Calculated properties

Calculations on Cu-site In (In_{Cu}) (site 1 of 2) in kesterite CZGS (I-4) (1 in 8) with DFT (PBEsol) yield a substitution energy of 1.72 eV.

With DFT-LDA, we obtain for Te-site Bi (Bi_{Te}) (next to 3 Cd and 1 Mg) in Cd2Mg2STe3 (P1) (1 in 12) (remark: doubtful: it includes the strain energy of another functional's geometry) a substitution energy of 2.05 eV.

Calculations on C-site Zn (Zn_{C}) (2-fold site) in alpha-dimagnesium tricarbide (1 in 24) with DFT (PBEsol) yield a substitution energy of 4.53 eV.

With r2SCAN meta-GGA, we obtain for Au-site Si (Si_{Au}) in CuAu I (1 in 16) a substitution energy of 0.41 eV.